Simulation summary

compound; case; theory; remark; result
amorphous SiO₂ surface with an OH density of 4.1 nm⁻²; reaction O-H* + HfCpCl3 → O-Hf(C5H5)Cl2* + HCl (HfCpCl3 = trichloro(cyclopentadienyl)hafnium), cell footprint 1.45 nm², gas pressure set to 10 Pa; transition-state theory on r²SCAN+rVV10; "not checked against measurements; one patch of a glass that a learned potential made; the slab has a lower form"; "Ea for desorption of the gaseous product (Arrhenius, 250 °C) 0.26 eV; lg(A/s⁻¹), desorption of the gaseous product, T = 250 °C 14.5; log10 k in s⁻¹ for the product desorption step at 250 °C 11.9"
H₃O⁺-assisted cleavage of the Ge–O bond by HF in water for the Ge(OH)₃-OGeH₃ cluster model of GeO₂; 3 further explicit waters, etchant at 1 mol/L, its parts already together, a second alternative to the lowest path found, associative path; LC-ωPBE-D3(BJ)/SMD//B3LYP-D4; this method missed its lab check; ΔG‡ at 25 °C (maximum rise in G from the reactants or any prior minimum) 45.3 kJ/mol
HfO₂ (polar orthorhombic Pca2₁) doped with Sr on 3.12% of the cation sublattice and charge-balanced by vacancies on 1.56% of O sites; (111) film, -2% biaxial strain, one Hf₃₁SrO₆₃ SQS, lowest-barrier unconstrained switching path found, 32 f.u.; DFT (LDA); not checked against measurements; energy barrier for polarization reversal 28.9 meV per formula unit
amorphous oxide with a metal composition of In:Ga:Zn = 1:3:2; "O atom (bonded to 2 Ga and 1 Zn; 3.71 Å from the defect) at an O vacancy holding one H (charge -1; as H on metal; the missing O was bonded to 1 In and 2 Ga; nearest metals Ga at 1.8 Å, Ga at 2.0 Å, Ga at 2.8 Å, In at 3.0 Å and Zn at 3.3 Å)"; LAK on r²SCAN geometries; "such values missed their lab check; a learned potential made the glass; metals trap two of the electrons, and in HSE06 such forms are almost never as stable as charge +1; includes a lasting rearrangement of the glass"; C_Q (e²qQ/h) of ¹⁷O 4.86 MHz
Ge in place of one N atom 0.8 Å below the N-terminated ε-TaN(10-11) surface; Ge does not stay on-site when relaxed; RPBE on rescaled rev-vdW-DF2 geometries; the same calculation in rev-vdW-DF2 missed its lab check on pure metals; "substitution energy (Ge taken from solid Ge, N returned to gaseous NH3 minus 3/2 H2) 1.05 eV; solute segregation energy (zero at the corresponding site 4.8 Å deep, negative where this site is more stable) -4.71 eV"
cyclo[C(CCH2)CCHCHCH] adsorbed on Ni/Si-terminated NiSi(111); -; rev-vdW-DF2; -; "net Bader charge of the adsorbate -2.86 e; work-function difference between the surface with and without the adsorbate, one adsorbate per 1.16 nm² -0.68 eV; highest unscaled harmonic adsorbate frequency ω_max 3130 cm⁻¹"
AlN:Sc (layered hexagonal, planarity enforced, 50% of cation sites, adjacent (0001) planes filled sequentially); variable-cell relaxation to zero stress, Al₂₄Sc₂₄N₄₈ supercell; DFT (r2SCAN); -; "lattice constant a 3.561 angstrom; lattice parameter c 4.245 angstrom"
the gas-phase dissociative electron attachment e⁻ + HfOI2 → HfOI + I⁻; -; PBE0-D3(BJ)//ωB97X-D3(BJ); not checked against measurements; thermodynamic energy threshold E_thr at 0 K 0.59 eV